Computed values

Q: What does ωB97X-D3(BJ) give for the reactant complex (RC) for the ligand-exchange reaction WHBr4 + AlH3 → WH2Br3 + AlH2Br in the gas phase (multiplicity = 2)?
A: The r_Al–Br (bond formed during the reaction) is 3.49 Å and the Mayer bond order (MBO) of the Al–Br bond created during the reaction is 0.00.